Computed values

1. Mg23SnW7MoO48 (space group P1): r2SCANh theoretical energy band gap 0.83 eV
2. sulvanite-type copper tantalum sulfide: HSE06 net magnetization 0.00 μB per atom